Task: estimate the r²SCAN result for Zr3Cu (space group P4/mmm).
Answer: mean Bader atomic volume of zirconium 20.4 Å3 and mean Bader atomic volume of copper 19.7 Å3

Q: What does r2SCAN shifted to the HSE06 gap give for CaTiSi2O7 (space group C2)?
A: The index of refraction for c-polarized light (589 nm) is 1.85, the refractive index nb at 589 nm is 1.88 and the index of refraction for 589 nm light polarized perpendicular to the bc-plane is 1.90.

Task: estimate the HSE06 result for Zn2FeV3O11 (space group P-1).
Answer: largest sphere-integrated Fe moment magnitude 3.96 μ_B

Task: estimate the r2SCAN+U result for EuUO3 (space group Pnma).
Answer: net magnetization 1.32 T

Task: estimate the r²SCAN result for Ca6PtAg5 (space group Cmmm).
Answer: average partial charge on calcium by Bader partitioning 1.34 e, average partial charge on platinum by Bader partitioning -1.96 e and average partial charge on silver by Bader partitioning -1.22 e

Q: What does r²SCAN give for IrPdSn2 (space group Pmc21)?
A: The CIELAB lightness L* is 77, the redness (a*) is 3, the CIE b* is 4 and the CIELAB chroma C* is 5.

Q: What does r2SCAN+U give for Ce(SO4)(OH) (space group P21/c)?
A: The C11 is 130 GPa, the C12 is 43.6 GPa, the C13 is 74.6 GPa, the C22 is 143 GPa, the C23 is 60.7 GPa and the C33 is 109 GPa.

Q: What does r2SCAN+rVV10 give for C7H11KO9S (space group P-1)?
A: The number of 2p electrons per oxygen atom in filled states is 4.9, the barycentre of the filled part of the O 2p band referenced to the valence band edge Ev is -3.95 eV, the number of 3p electrons per sulfur atom in filled states is 1.5 and the barycentre of the filled part of the S 3p band referenced to the valence band edge Ev is -7.00 eV.